Simulation summary

crystal  case  functional  remark  binding energy (positive if bound) relative to a free NH radical (charge 0 before and after) [eV]
an O vacancy with added NH near the interface of amorphous SiO2 on amorphous InGaZnO4 (model 2)  0.5 Å into the amorphous InGaZnO4 from interface 2  HISS  one site in one model; not checked against measurements  5.90